Simulation summary

Task: estimate the HSE06-D3//r2SCAN+rVV10 result for InMe3 adsorbed on fluorinated anatase TiO2(001), with 4.7 terminal F per nm² (coverage 0.78 per nm², intact) (remark: not checked against measurements; the real surface's reconstruction is left out; a bond of the surface opens).
Answer: adsorption energy (negative if bound) -1.04 eV

Task: estimate the optB88-vdW//rev-vdW-DF2 result for F adatom on Al-terminated Al3Ta(110) at an F precoverage of 8.6 nm⁻² (1.4 nm² cell) (remark: the same calculation in rev-vdW-DF2 missed its lab check on clean surfaces; the surface itself rearranges).
Answer: adsorption energy (negative if bound) -5.77 eV and change in adsorption energy from the clean surface (positive if weaker) -0.18 eV

Q: What does optB88-vdW//rev-vdW-DF2 give for adsorbed RuCl4 on Ru(0001) with preadsorbed Si at 11.8 atoms/nm² (1.02 nm² cell) (remark: the same calculation in rev-vdW-DF2 missed its lab check on clean surfaces; it may split as it lands; the layer has a lower arrangement that the search missed)?
A: The adsorption energy (negative if bound) is -5.25 eV and the change in adsorption energy from the clean surface (positive if weaker) is 0.79 eV.

Task: estimate the rev-vdW-DF2 result for SiHCl3 adsorbed on Si-terminated NbSi2(10-12) precovered with 6.5 Br per nm² (1.53 nm² cell) (remark: this method missed its lab check on clean surfaces; the surface itself rearranges).
Answer: adsorption energy (negative if bound) -0.33 eV

Q: What does optB88-vdW//rev-vdW-DF2 give for AlH(CH3)2 on Al/Sc-terminated Al3Sc(111) with preadsorbed acac (2.5 nm⁻²) (2.03 nm² cell, acac: acetylacetonate) (remark: the same calculation in rev-vdW-DF2 missed its lab check on clean surfaces)?
A: The adsorption energy (negative if bound) is -1.44 eV.

Q: What does ωB97M-V//r2SCAN+rVV10 give for InMe3 adsorbed on GaN(0001), with three Cl for every four top Ga atoms (coverage 0.95 per nm², intact) (remark: not checked against measurements; partly dissociated, with a bond stretched by over 18%; the slab has an unscreened polarization field; a bond of the surface opens)?
A: The adsorption energy (negative if bound) is -1.27 eV.

Task: estimate the rev-vdW-DF2 result for H2 adsorbed on the Si-terminated (011) surface of MnP-type RhSi (axes b < a < c) with 15.2 H per nm² adsorbed beforehand (1.58 nm² cell) (remark: this method missed its lab check on clean surfaces).
Answer: adsorption energy (negative if bound) -0.06 eV and change in adsorption energy from the clean surface (positive if weaker) -0.01 eV

Q: What does rev-vdW-DF2 give for adsorbed IrF6 on Ir(211) with preadsorbed F at 11.0 atoms/nm² (1.09 nm² cell) (remark: this method missed its lab check on clean surfaces; the layer rearranges into a higher form than its reference, and a lower one may exist)?
A: The adsorption energy (negative if bound) is -0.60 eV.

Q: What does rev-vdW-DF2//r2SCAN+rVV10 give for SiMe3(OMe) adsorbed on Si(111), with one H on each top Si atom (coverage 0.87 per nm², intact) (remark: not checked against measurements)?
A: The adsorption energy (negative if bound) is -0.32 eV.

Task: estimate the rev-vdW-DF2//r2SCAN+rVV10 result for SiMe3(NHSiMe3) adsorbed on bare β-Si3N4(0001) (coverage 0.67 per nm², intact) (remark: not checked against measurements; the surface is metastable, as it has a lower form; at best metastable, as a reacted form is lower in r2SCAN+rVV10).
Answer: adsorption energy (negative if bound) -1.86 eV

Task: estimate the optB88-vdW//rev-vdW-DF2 result for CO2 adsorbed on the (10-11) facet of Ni2Al3 with Al as the terminating layer (remark: the same calculation in rev-vdW-DF2 missed its lab check).
Answer: adsorption energy (negative if bound) -2.00 eV and formation energy (against H2O(g), CH4(g) and H2(g)) -0.12 eV

Q: What does rev-vdW-DF2 give for H2O on Cp-precovered Rh(211) (1.7 Cp/nm²) (1.78 nm² cell) (remark: this method missed its lab check on clean surfaces; the search may have missed a lower arrangement of the layer)?
A: The adsorption energy (negative if bound) is -0.63 eV.

Q: What does RPBE//rev-vdW-DF2 give for a NH3 adsorbate on Si-terminated TaSi2(10-12) bearing 7.9 N atoms nm⁻² (1.53 nm² cell) (remark: the same calculation in rev-vdW-DF2 missed its lab check on clean surfaces; the surface itself rearranges; the search may have missed a lower arrangement of the layer; may include a further rebuilding of the surface)?
A: The adsorption energy (negative if bound) is -1.02 eV and the change in adsorption energy from the clean surface (positive if weaker) is -0.57 eV.

Task: estimate the r2SCAN+rVV10 result for AsH3 adsorbed on the fluorinated wurtzite ZnO(10-10) surface with a surface F density of 11.9 nm⁻² (coverage 0.75 per nm², intact) (remark: not checked against measurements; the surface is metastable, as it has a lower form).
Answer: adsorption energy (negative if bound) -0.57 eV

Q: What does rev-vdW-DF2 give for CH3CH2I* on Mo(110) at an acac precoverage of 2.3 nm⁻² (1.75 nm² cell, acac: acetylacetonate) (remark: this method missed its lab check on clean surfaces; the layer has a lower arrangement that the search missed)?
A: The adsorption energy (negative if bound) is -0.96 eV.

Task: estimate the HSE06-D3//r2SCAN+rVV10 result for BF3 adsorbed on bare monoclinic HfO2(001) (coverage 0.95 per nm², intact) (remark: not checked against measurements; partly dissociated, with a bond stretched by over 18%; the surface is metastable, as it has a lower form; at best metastable, as a reacted form is lower in r2SCAN+rVV10; a bond of the surface opens).
Answer: adsorption energy (negative if bound) -3.01 eV

Task: estimate the r2SCAN+rVV10//rev-vdW-DF2 result for CH3NC(CH3)NCH2 adsorbed on Al/Cu-terminated η2-CuAl(001) (axes b < c < a) (remark: the same calculation in rev-vdW-DF2 missed its lab check).
Answer: adsorption energy (negative if bound) -3.79 eV and formation energy (against CH4(g), NH3(g) and H2(g)) 3.13 eV

Q: What does rev-vdW-DF2 give for CH3NH2 adsorbed on the Al/Cu-terminated (101) surface of θ-CuAl2 (remark: this method missed its lab check)?
A: The adsorption energy (negative if bound) is -1.06 eV and the formation energy (against CH4(g), NH3(g) and H2(g)) is -0.02 eV.

Task: estimate the rev-vdW-DF2 result for HCl adsorbed on Si-terminated IrSi(011) (axes b < a < c) precovered with 8.9 Cl per nm² (1.57 nm² cell) (remark: this method missed its lab check on clean surfaces).
Answer: adsorption energy (negative if bound) -0.18 eV and change in adsorption energy from the clean surface (positive if weaker) 0.16 eV

Task: estimate the HSE06-D3//r2SCAN+rVV10 result for CH4 on clean tetragonal SrTiO3(001) with an outermost SrO layer (coverage 0.83 per nm², intact) (remark: the real surface's reconstruction is left out).
Answer: adsorption energy (negative if bound) -0.29 eV

Task: estimate the HSE06-D3//r2SCAN+rVV10 result for SiH(NMe2)3 adsorbed on 4H-SiC(0001), with one H on each top Si atom (coverage 1.02 per nm², intact) (remark: not checked against measurements).
Answer: adsorption energy (negative if bound) -0.65 eV

Q: What does rev-vdW-DF2//r2SCAN+rVV10 give for NF3 on free-standing monolayer MoS2 with 1/16 of the top-layer S atoms removed (coverage 0.72 per nm², intact) (remark: not checked against measurements; at best metastable, as a reacted form is lower in r2SCAN+rVV10)?
A: The adsorption energy (negative if bound) is -0.18 eV.

Q: What does ωB97M-V//r2SCAN+rVV10 give for HNMe2 adsorbed on bare amorphous Al2O3 (coverage 0.90 per nm², intact) (remark: not checked against measurements; one small patch, and a learned potential made the glass)?
A: The adsorption energy (negative if bound) is -1.88 eV.

Q: What does vdW-DF2 give for clean IrO2(110) with adsorbed MoO2Cl2 (coverage 0.83 per nm², intact) (remark: the same calculation in r2SCAN+rVV10 missed its lab check; the thin slab distorts; at best metastable, as a reacted form is lower in r2SCAN+rVV10)?
A: The adsorption energy (negative if bound) is -2.06 eV.

Task: estimate the vdW-DF2 result for Me2NH on bare Nb(110) (coverage 0.81 per nm², intact) (remark: the same calculation in r2SCAN+rVV10 missed its lab check).
Answer: adsorption energy (negative if bound) -0.89 eV

Q: What does rev-vdW-DF2 give for Si3H8/C54-TiSi2(111) (Si termination, I precoverage 5.9 nm⁻²) (1.36 nm² cell) (remark: this method missed its lab check on clean surfaces; it may split as it lands; the layer has a lower arrangement that the search missed)?
A: The adsorption energy (negative if bound) is -0.50 eV.

Task: estimate the r2SCAN+rVV10//rev-vdW-DF2 result for AlCl3 on Al-terminated RuAl(100) with a preadsorbed CO density of 11.2 × 10¹⁴ cm⁻² (1.07 nm² cell) (remark: the same calculation in rev-vdW-DF2 missed its lab check on clean surfaces; it may split as it lands).
Answer: adsorption energy (negative if bound) -0.34 eV

Task: estimate the RPBE-D3//r2SCAN+rVV10 result for adsorbed HCOOH on an unsupported WS2 monolayer (coverage 0.72 per nm², intact) (remark: not checked against measurements).
Answer: adsorption energy (negative if bound) -0.24 eV

Q: What does rev-vdW-DF2//r2SCAN+rVV10 give for clean Cu2O(111) with adsorbed NF3 (coverage 0.81 per nm², intact) (remark: not checked against measurements; at best metastable, as a reacted form is lower in r2SCAN+rVV10)?
A: The adsorption energy (negative if bound) is -0.46 eV.

Q: What does rev-vdW-DF2 give for a SiH2Cl2 adsorbate on Si-terminated Mo3Si(110) bearing 17.0 O atoms nm⁻² (1.35 nm² cell) (remark: this method missed its lab check on clean surfaces; the surface itself rearranges; the layer rearranges into a lower form than its reference; it may split as it lands; the search may have missed a lower arrangement of the layer; may include a further rebuilding of the surface)?
A: The adsorption energy (negative if bound) is -0.42 eV.

Q: What does optB88-vdW//rev-vdW-DF2 give for CH3N(CH3)CH2CH2NCH2 adsorbed on the (100) facet of NiAl with Al as the terminating layer (remark: the same calculation in rev-vdW-DF2 missed its lab check)?
A: The adsorption energy (negative if bound) is -3.50 eV and the formation energy (against CH4(g), NH3(g) and H2(g)) is 2.61 eV.

Q: What does rev-vdW-DF2 give for atomic Cl adsorbed on Si-terminated NiSi2(111) precovered with 1.7 PF3 per nm² (1.15 nm² cell) (remark: this method missed its lab check on clean surfaces; an adsorbed state may be short-lived)?
A: The adsorption energy (negative if bound) is -3.66 eV and the change in adsorption energy from the clean surface (positive if weaker) is -0.09 eV.